r2SCAN on r2SCAN+rVV10 geometries gives a surface Ti atom (bonded to 5 N, and to O of the adsorbate; 0.1 Å below the adsorbate-free surface's top heavy atom; one of 3 alike) beside intact adsorbed tricarbonyl(1,3-cyclohexadiene)ruthenium on TiN(100) (clean surface) (adsorbate coverage of 0.86 per nm²) a Bader atomic charge q(Ti) in the electronic ground state of 1.87 e, a final-state Bader charge of Ti, including the core-hole charge of 1.49 e and a range of initial-state Ti 2p3/2 core-level shifts among like atoms (max − min) of 0.12 eV.
r2SCAN on r2SCAN+rVV10 geometries predicts that a surface Ti atom (bonded to 8 Si, and to N of the adsorbate; level with the adsorbate-free surface's top heavy atom) beside intact adsorbed pyridine on bare, unpassivated (001) surface of the C54 polymorph of TiSi2 (adsorbate coverage of 0.64 per nm²) (remark: the thin slab distorts; the surface is metastable, as it has a lower form) has a Bader atomic charge q(Ti) in the electronic ground state of 1.31 e and a final-state Bader charge of Ti, including the core-hole charge of 0.91 e.